C$_{2}$H$_{2}$(ads) on bare monoclinic-phase HfO$_{2}$($\bar{1}$11), molecularly adsorbed at 0.76 per nm² by r2SCAN+rVV10 → ΔE$_{vac}$ on adsorption -0.07 eV
AlMe2Cl adsorbed on bare diamond(100), with symmetric dimers (2×1), coverage 0.99 per nm², intact by r2SCAN+rVV10 (remark: partly dissociated, with a bond stretched by over 18%; at best metastable, as a reacted form is lower in r2SCAN+rVV10) → ΔE$_{vac}$ on adsorption -0.10 eV